First-principles data

At the DFT (r2SCAN) level, AgYS2 (space group P2_12_12_1) shows an enthalpy of formation of -1.59 eV/atom.
According to DFT (r2SCAN), an Al2GaAuLa(1 0 0) slab (space group Imm2) (8.6 Å film) has a density of states N(E) averaged over approximately EF ± 0.2 eV of 0.547 states/eV per atom.